Q: What does r2SCAN+rVV10 give for an O atom (bonded to C, and to Al of the surface) of intact adsorbed butanal on OH-terminated amorphous Al₂O₃ (7.2 OH nm⁻²) (surface concentration Γ = 0.90 nm⁻²) (remark: one small patch, and a learned potential made the glass; the surface is metastable, as it has a lower form)?
A: The d_O-C is 1.23 angstrom, the oxygen–aluminum bond distance to the surface is 1.98 angstrom and the Δz above the uppermost heavy atom of the adsorbate-free surface is -0.1 angstrom.

Task: estimate the r2SCAN+rVV10 result for an O atom (in CH2O2; bonded to C, and to Si of the surface) of reacted HCOOH (turned into C2H5O2 (with CH3 from the slab, on Si)) on amorphous SiO2 with 2.1 OSiMe3 and 2.1 OH per nm² (surface concentration Γ = 0.69 nm⁻²) (remark: one small patch, and a learned potential made the glass; the surface is metastable, as it has a lower form; other products may be lower).
Answer: d_O-C 1.42 angstrom, oxygen–silicon bond distance to the surface 1.64 angstrom and Δz above the uppermost heavy atom of the adsorbate-free surface -0.4 angstrom

Q: What does r2SCAN+rVV10 give for an O atom (in C8H10O2Ru; bonded to C, and to 2 Mo of the surface) of reacted tricarbonyl(2,3-dimethylbutadiene)ruthenium (split into C8H10O2Ru (on Mo and O) and CO (on Mo)) on Mo(110) surface with a 1/2 ML (2×1) oxygen overlayer in threefold sites (surface concentration Γ = 0.89 nm⁻²) (remark: other products may be lower)?
A: The d_O-C is 1.26 angstrom, the minimum adsorbate–substrate bond length d(O–Mo) is 2.27 angstrom, the max. O-Mo bond length (adsorbate-substrate) is 2.34 angstrom and the Δz above the uppermost heavy atom of the adsorbate-free surface is 0.8 angstrom.

Q: What does HSE06 at r2SCAN's lattice give for the complex formed by substitutional carbon on the nitrogen site and an oxygen interstitial defect in beta-silicon nitride (Cs-symmetric defect, net charge 0)?
A: The O–C bond length at the defect is 1.364 angstrom.

Task: estimate the r2SCAN+rVV10 result for an O atom (in C3H6O2; bonded to C, and to Si of the surface) of reacted EtCOOH (inserted into a surface Si-Si bond) on (2×1)-reconstructed Si(100) surface with each dimer atom capped by one Cl (surface concentration Γ = 0.85 nm⁻²) (remark: other products may be lower).
Answer: d_O-C 1.43 angstrom, oxygen–silicon bond distance to the surface 1.65 angstrom and Δz above the uppermost heavy atom of the adsorbate-free surface -1.1 angstrom

Task: estimate the r2SCAN+rVV10 result for an O atom (bonded to C and Si; accepting an H bond from O) of intact adsorbed (3-aminopropyl)triethoxysilane on hydroxylated m-HfO₂(1̄11) slab with 2.3 singly coordinated and 2.3 bridge-bonded OH groups per nm² of surface (surface concentration Γ = 0.76 nm⁻²) (remark: partly dissociated, with a bond stretched by over 18%; a bond of the surface opens).
Answer: d_O-C 1.42 angstrom, d_O-Si 1.70 angstrom, H-to-acceptor distance in the hydrogen bond received from oxygen 1.87 angstrom and Δz above the uppermost heavy atom of the adsorbate-free surface 2.1 angstrom